Computed values

C_Se in free-standing puckered monolayer SnSe | dielectric-dependent range-separated hybrid r2SCAN (remark: depends on the cell's size; one charge is never the lowest in HSE06 (negative U); an unsure charge correction; such values missed their lab check) | ε(2+/1+) − Ev: 0.36 eV | Ec − ε(2+/1+): 1.84 eV | CTL (+2/+1) w.r.t. vacuum: -4.73 eV
diamond cubic silicon [Fd-3m, cubic], substitutional rhodium (Rh_Si), spin magnetic moments of 1 and 0 μB in charge states 0 and -1, respectively | r²SCAN (remark: this method missed its lab check) | ε(0/1-) − Ev: 0.74 eV | Ec − ε(0/1-): 0.04 eV [measured: Si (Fd-3m): defect level below the conduction band 0.32 eV (for Rh, acceptor, substitutional), defect level below the conduction band 0.31 eV (for Rh, acceptor, substitutional)]
baddeleyite (zirconium dioxide), arsenic-on-oxygen substitution (As_O), lowest-energy configuration for each charge state | HSE (remark: not checked against measurements) | ε(1+/1-) − Ev: 3.60 eV | pressure coefficient of the (+1/-1) transition level relative to the valence band maximum: -21 meV/GPa | d[EC − ε(+1/-1)]/dP: 17 meV/GPa
monoclinic HfO2 [P21/c], Ba on Hf's site, net spin 1 μB at charge +1 and 0 μB at charge 0 | DD-r2SCAN | ε(1+/0) − Ev: 1.20 eV | Ec − ε(1+/0): 5.38 eV
quartz (silica) [P3221, trigonal], tellurium-on-oxygen substitution (Te_O), spin magnetic moments of 1 and 2 μB in charge states +3 and +2, respectively | HSE (remark: it has rearranged away from the named sites; an unsure charge correction) | ε(3+/2+) − Ev: 0.63 eV | Ec − ε(3+/2+): 7.20 eV
3C-SiC [F-43m], Cr on C's site | r2SCAN with HSE06 band edges (remark: less sure for a partly filled d or f shell; an unsure finite-size correction; this method missed its lab check) | ε(3+/2+) − Ev: 0.31 eV | Ec − ε(3+/2+): 1.91 eV
free-standing 2H-MoS2 ML with Fe at one Mo site and an H atom adsorbed beside it | r2SCAN+rVV10 + spin-orbit coupling (remark: such values missed their lab check) | ε(2+/1+) − Ev: -0.77 eV | Ec − ε(2+/1+): 2.50 eV | CTL (+2/+1) w.r.t. vacuum: -6.89 eV | ε(1+/0) − Ev: 0.34 eV | Ec − ε(1+/0): 1.39 eV | CTL (+1/0) w.r.t. vacuum: -5.78 eV
zinc-blende BP [F-43m], interstitial Na | DD-RSH-CAM + a hydrogenic model with r2SCAN's band mass (remark: a lower state may be missing; this method missed its lab check) | ε(1+/0) − Ev: 1.90 eV | Ec − ε(1+/0): 0.06 eV
β-silicon nitride, silver interstitial (Ag_i), spin magnetic moments of 1 and 0 μB in charge states -2 and -3, respectively | DD-r2SCAN (remark: one charge is never the lowest (negative U)) | ε(2-/3-) − Ev: 5.93 eV | Ec − ε(2-/3-): 1.02 eV
an adatom of O on free-standing monolayer 1T-SnS2 | r2SCAN+rVV10 (remark: the same atoms are lower as another defect; one charge is never the lowest in HSE06 (negative U); such values missed their lab check) | ε(2+/1+) − Ev: -0.07 eV | Ec − ε(2+/1+): 2.02 eV | CTL (+2/+1) w.r.t. vacuum: -7.18 eV | ε(1+/0) − Ev: 0.02 eV | Ec − ε(1+/0): 1.93 eV | CTL (+1/0) w.r.t. vacuum: -7.09 eV
hexagonal gallium nitride, iridium-on-gallium substitution (Ir_Ga) | r2SCAN with HSE06 band edges (remark: spin-orbit coupling matters here, and is left out; less sure for a partly filled d or f shell; the host's gap may be too narrow) | ε(2+/1+) − Ev: 1.45 eV | Ec − ε(2+/1+): 1.77 eV | ε(1+/0) − Ev: 2.03 eV | Ec − ε(1+/0): 1.19 eV | ε(0/1-) − Ev: 2.64 eV | Ec − ε(0/1-): 0.57 eV
rhombohedral BTO [R3m, rhombohedral], germanium-on-titanium substitution (Ge_Ti) | r2SCAN with HSE06 band edges + a polaron self-interaction correction (remark: a charge may not be stable; the host's gap is unsure; the carriers probably lie mostly on the host's atoms) | ε(1+/0) − Ev: 0.60 eV | Ec − ε(1+/0): 3.36 eV